Compound	Symmetry	System	Method	Remark	Result
monoclinic lutetium pyrogermanate (Lu2Ge2O7)	C2/m	-	DFT-r2SCAN	-	cell parameter a 6.861 Å; lattice parameter b 8.991 Å; length of lattice vector c 4.953 Å
Hf2Se3Te	P3m1	Sb substituting for Te (site 1 of 2), 1 in 8	HISS	-	near-Fermi-level density of states (DOS, window half-width ≈ 0.4 eV) 0.071 states/eV per atom
CsKUBr6	F-43m	-	PBEsol+U	doubtful	near-Fermi-level density of states (DOS, window half-width ≈ 0.4 eV) 0.467 states/eV per atom; near-E_F spin polarization 100 %
(0001) rhombohedral Mn3Ga4 surface	R-3m	t_film = 19.5 Å	HISS	-	net spin moment 1.59 μB/atom